Simulation summary

Within DFT-r2SCAN, Ag₉Al₅In (space group R3, rhombohedral) (remark: doubtful) is found to have a density of states within about 0.4 eV of the Fermi level of 0.254 states/eV per atom.
CsV2S2O (space group P4/mmm) was studied in DFT-r2SCAN, where its density of states within about 0.4 eV of the Fermi level equals 0.301 states/eV per atom, its shear modulus (Hill average) equals 41.87 GPa, its Young's modulus (Hill average) equals 101.8 GPa, its largest spin moment on one atom equals 1.735 μB, its Poisson's ratio (Hill average) equals 0.215 and its longitudinal speed of sound in a polycrystal equals 5.132 km/s.
NbTa₅Mo₆ (space group Immm, orthorhombic) was studied in DFT-PBEsol, where its density of states within about 0.4 eV of the Fermi level equals 0.714 states/eV per atom.
C₁₄H₁₄N₄Se₆ (space group P1̄, triclinic) was studied in HSE06+D3(BJ), where its density of states within about 0.4 eV of the Fermi level equals 0.097 states/eV per atom.
Within DFT-PBEsol, Pd10InHgSe2 (space group I4/mmm) (-2% biaxial strain in the (001) plane) is found to have a density of states within about 0.4 eV of the Fermi level of 0.350 states/eV per atom, an energy relative to the unstrained cell of 5.818 meV/atom and a mean in-plane stress, positive in tension of -3.163 GPa.
Within DFT-PBEsol, ZrSiSe4 (space group I41/a) is found to have a density of states within about 0.4 eV of the Fermi level of 0.198 states/eV per atom.
Within GAM, Zn₂SbTi₃O₈ (space group R3̄m, rhombohedral) is found to have a density of states within about 0.4 eV of the Fermi level of 0.383 states/eV per atom.
Within DFT-PBEsol, Co₄SiGe (space group Pmc2₁, orthorhombic) (keeping the Ru₄SiGe lattice) is found to have a density of states within about 0.4 eV of the Fermi level of 1.247 states/eV per atom, a spin polarisation near the Fermi level of -49.60 %, a shear modulus (Hill average) of 37.37 GPa, a Young's modulus (Hill average) of 93.23 GPa, a largest spin moment on one atom of 1.099 μB and a Poisson's ratio (Hill average) of 0.247.
Within DFT-r2SCAN, Nb₁₀Mo (space group C2/m, monoclinic) (at 2 GPa) is found to have a density of states within about 0.4 eV of the Fermi level of 1.240 states/eV per atom.
Y₂ScZn₆Al₆ (space group Fmmm, orthorhombic) (uniaxially strained by +2.4% along [001], zero transverse strain) was studied in r²SCAN+rVV10, where its density of states within about 0.4 eV of the Fermi level equals 0.271 states/eV per atom, its energy relative to the unstrained cell equals 5.202 meV/atom and its uniaxial stress, positive in tension equals 3.670 GPa.
Within DFT-r2SCAN, LuNi2Si3 (space group I4/mmm) (on the lattice of ScNi2Si3) is found to have a density of states within about 0.4 eV of the Fermi level of 0.427 states/eV per atom.
Within DFT-PBEsol, Nb₄W₂Si₃Ge (space group Cm, monoclinic) is found to have a density of states within about 0.4 eV of the Fermi level of 0.597 states/eV per atom and an energy relative to the Amm2 order of 0.924 meV/atom.
Within DFT-PBEsol, Zr₂IrCo (space group R3̄m, rhombohedral) is found to have a density of states within about 0.4 eV of the Fermi level of 0.754 states/eV per atom and a largest spin moment on one atom of 1.124 μB.
Within DFT-PBEsol, Li2CaAsP (space group Fmm2) (Fmm2 order) (remark: doubtful: it relaxed to a cell whose proportions differ from the given one's by over 8%) is found to have a density of states within about 0.4 eV of the Fermi level of 0.196 states/eV per atom and an energy relative to the I4mm order of -0.850 meV/atom.
Within DFT-r2SCAN, Ta₁₅Ru (space group Pm3̄m, cubic) (at 5 GPa) is found to have a density of states within about 0.4 eV of the Fermi level of 1.099 states/eV per atom.
lithium vanadium disulfide (space group C2/m, monoclinic) was studied in optB88-vdW, where its density of states within about 0.4 eV of the Fermi level equals 0.566 states/eV per atom and its largest spin moment on one atom equals 1.123 μB.
TiMo₃S₂Te₆ (space group P3m1, trigonal) was studied in M06-SX, where its density of states within about 0.4 eV of the Fermi level equals 0.123 states/eV per atom.
Within AM05, RuCoSi₄ (space group R3̄m, rhombohedral) (at 10 GPa) is found to have a density of states within about 0.4 eV of the Fermi level of 0.373 states/eV per atom.
Y₆PbGe₃Si₄ (space group P1, triclinic) (-4.5% (001) biaxial strain) was studied in revTPSS, where its density of states within about 0.4 eV of the Fermi level equals 0.412 states/eV per atom.
NiWSe₄ (space group P2/c, monoclinic) (uniaxial strain ε = +1.5% along [100]) was studied in WC, where its density of states within about 0.4 eV of the Fermi level equals 0.658 states/eV per atom.
Sc3Ti5N8 (space group R-3m) (+2% uniaxial strain along [1-100], other dimensions held) was studied in DFT-PBEsol, where its density of states within about 0.4 eV of the Fermi level equals 0.355 states/eV per atom, its energy relative to the unstrained cell equals 5.865 meV/atom and its uniaxial stress, positive in tension equals 9.595 GPa.
PdAgCuO4 (space group Imma) (+1% biaxial strain in the (001) plane) was studied in DFT-PBEsol, where its density of states within about 0.4 eV of the Fermi level equals 0.492 states/eV per atom, its energy relative to the unstrained cell equals 0.789 meV/atom and its mean in-plane stress, positive in tension equals 1.194 GPa.
Within DFT-r2SCAN, MgSc₅Ni₃Au₃ (space group Imm2, orthorhombic) is found to have a density of states within about 0.4 eV of the Fermi level of 0.602 states/eV per atom.
Nd₂MnIr₂ (space group C2/m, monoclinic) was studied in DFT-PBEsol, where its density of states within about 0.4 eV of the Fermi level equals 2.770 states/eV per atom, its spin polarisation near the Fermi level equals 75.40 % and its largest spin moment on one atom equals 3.147 μB.
Within DFT-r2SCAN, Nb₄VC₃ (space group P6₃/mmc, hexagonal) (keeping the Nb₄AlC₃ lattice) is found to have a density of states within about 0.4 eV of the Fermi level of 0.404 states/eV per atom, a spin polarisation near the Fermi level of 32.51 % and a largest spin moment on one atom of 2.087 μB.
Within WC, CuV3O8 (space group C2/m) is found to have a density of states within about 0.4 eV of the Fermi level of 0.392 states/eV per atom and a largest spin moment on one atom of 0.481 μB.
Within DFT-r2SCAN, TaTiW₂Co₈ (space group P3m1, trigonal) is found to have a density of states within about 0.4 eV of the Fermi level of 1.390 states/eV per atom, a shear modulus (Hill average) of 121.7 GPa, a Young's modulus (Hill average) of 319.0 GPa, an elastic constant C11 of 492.7 GPa, an elastic constant C12 of 187.8 GPa and an elastic constant C13 of 170.2 GPa.
TiPt3S4Se4 (space group P3m1) (at 1 GPa) was studied in r²SCAN+D3(BJ), where its density of states within about 0.4 eV of the Fermi level equals 0.241 states/eV per atom.
SrSnCuSe₃ (space group P2₁/m, monoclinic) was studied in DFT-r2SCAN (remark: doubtful: the average over energy may be far from the value at the Fermi level itself, and can even change the other way), where its density of states within about 0.4 eV of the Fermi level equals 0.439 states/eV per atom.
Within DFT (LDA), Mn₂Pd₃Al (space group P4mm, tetragonal) (ferromagnetic configuration) is found to have a density of states within about 0.4 eV of the Fermi level of 0.610 states/eV per atom, a spin polarisation near the Fermi level of -8.08 % and a largest spin moment on one atom of 3.598 μB.
V₃Se (space group I4̄2m, tetragonal) (uniaxial strain ε = +4.5% along [001]) was studied in DFT (LDA), where its density of states within about 0.4 eV of the Fermi level equals 0.993 states/eV per atom.
Within DFT-PBEsol, PdTa₂O₆ (space group P4₂/mnm, tetragonal) (keeping the NiTa₂O₆ lattice) (remark: doubtful: a missing or small moment may come from starting with too little spin, or none) is found to have a density of states within about 0.4 eV of the Fermi level of 0.445 states/eV per atom.